crystal, symmetry, system, method, remark, E_f [eV/atom], lab value
triclinic Na₂Cs₂SiO₄, "P1̄, no. 2", -, GGA-PBE, -, -2.00, -
orthorhombic BiSbSe₂I₂, "Pmc2₁, no. 26", "2D sheet, 1L", PBE+D3(BJ), -, -0.41, -
SnGeSi, C2/m, -, PET-OMAD-S (machine-learned potential), -, 0.07, -
MgSnO2, P21/m, -, MACE-MPA-0 (machine-learned potential), -, -1.94, -
trigonal Nb₃TiHf₂N₆, "P3m1, no. 156", -, r²SCAN, -, -1.55, -
cubic ordered HgTe₀.₂₅Se₀.₇₅, "P4̄3m, no. 215", -, DFT-LDA, -, -0.19, -
hexagonal Pd2Ge, P-62m, -, GGA-PBE, doubtful: it includes the strain energy of another functional's geometry, -0.51, -
monoclinic PtTiSe₂Te₂, "Cm, no. 8", -, rev-vdW-DF2, -, -0.66, -
hexagonal niobium dioxide (NbO₂), "P6₃/mmc, no. 194", "2D sheet, 1L", PBE+D3(BJ), -, -2.15, -
3R-molybdenum(IV) sulfide, -, "2D sheet, 1L", vdW-DF-cx, doubtful: it includes the strain energy of another functional's geometry, -1.00, -
CrI2, Cmc21, -, r2SCAN+rVV10, doubtful: it includes the strain energy of another functional's geometry, -0.84, formation enthalpy = -159 kJ/mol (orthorhombic)
trigonal ordered PtSSe₀.₅Te₀.₅, "P3m1, no. 156", -, GGA-PBE, doubtful: it includes the strain energy of another functional's geometry, -0.30, -
rhombohedral ordered InP₀.₅As₀.₅, "R3m, no. 160", -, PET-OMAD-S+D3(BJ) (machine-learned potential), -, -0.13, -
Ni3Ru5Ge2Si2, Pm, -, GGA-PBEsol, -, -0.32, -
stishovite (silicon dioxide), -, -, r2SCAN+D3(BJ)-ATM, -, -2.93, "formation enthalpy = -3.0207 eV/atom (stishovite, 298 K)"
Sn4S6TeSe, R3m, -, PET-OMAD-S (machine-learned potential), -, -0.37, -
hexagonal Co₃Nb, "P6₃/mmc, no. 194", -, GGA-PBE, -, -0.19, "Co3Nb (phase not stated): formation enthalpy = -14.1 kcal/mol, or -0.153 eV/atom (298 K)"
rhombohedral ordered Cd₀.₅Hg₀.₅S₀.₅Te₀.₅, "R3m, no. 160", -, PET-OMat-S (machine-learned potential), -, -0.28, -
cubic niobium(IV) carbide, -, -, RPBE, doubtful: it includes the strain energy of another functional's geometry, -0.62, formation enthalpy = -0.7286 eV/atom (face-centred cubic)
hexagonal Co₃Ti₃GeSi₂, "P6̄2m, no. 189", -, GGA-PBEsol, -, -0.79, -
monoclinic PbSn₂Ge₈Si₃, "Cm, no. 8", -, PET-OMat-S (machine-learned potential), -, 0.11, -
monoclinic ordered Al₀.₈In₀.₂P₀.₆Sb₀.₄, "Cm, no. 8", -, PET-MAD-S 1.6 (machine-learned potential), -, -0.43, -
triclinic Ga₂AlPAs₂, "P1, no. 1", -, PET-MAD-S 1.6 (machine-learned potential), -, -0.52, -
CdI2-type palladium ditelluride, -, -, rev-vdW-DF2, doubtful: it includes the strain energy of another functional's geometry, -0.33, "formation enthalpy = -75.75 kJ/mol (298.15 K, solution calorimetry)"
ordered PtTe₀.₇₅S₀.₂₅Se, -, 2D sheet, PET-MAD-S 1.6 (machine-learned potential), -, -0.41, -
monoclinic ordered Hf₀.₅Ti₀.₅, "C2/m, no. 12", -, DFT-LDA, doubtful: it includes the strain energy of another functional's geometry, 0.07, -
monoclinic WHfN₂O₂, "Pc, no. 7", -, GGA-PBEsol, -, -1.87, -
hexagonal ordered Na₀.₅Li₀.₅Ba₃N, "P6̄m2, no. 187", -, PBE+D3(BJ), doubtful: it includes the strain energy of another functional's geometry, -0.30, -
D023-Ga₃Zr, -, -, r²SCAN, doubtful: it includes the strain energy of another functional's geometry, -0.52, -
cubic ordered Mg₂Si₀.₇₅Ge₀.₂₅, "Pm3̄m, no. 221", -, PET-OMat-S (machine-learned potential), -, -0.18, -
rhombohedral ordered Ta₀.₅Nb₀.₅C, "R3̄m, no. 166", -, PET-OMAD-S (machine-learned potential), -, -0.66, -
monoclinic Pt₂HfSSe₅, "Cm, no. 8", "2D sheet, 1L", PBE+D3(BJ), -, -0.58, -